{"compound": "VN2S6", "space_group": "#146", "system": "biaxial ε_∥ = +2.25%, (0001) plane", "method": "r²SCAN+D3(BJ)", "density of states N(E) averaged over approximately E_F ± 0.2 eV [states/eV per atom]": 0.370, "total energy per atom referenced to zero strain [meV atom⁻¹]": 8.247, "direction-averaged in-plane stress σ_ip (positive for tension) [GPa]": 3.351}
{"compound": "PtWHfS6", "space_group": "#156", "method": "GGA-PBEsol", "density of states N(E) averaged over approximately E_F ± 0.2 eV [states/eV per atom]": 0.184}